Computed values

Calculations on Ag1 F4 O2 Re1 (space group P4̄2₁m, #113) with r2SCAN+rVV10 yield a m_h (∥ ab) of 5.3 mₑ.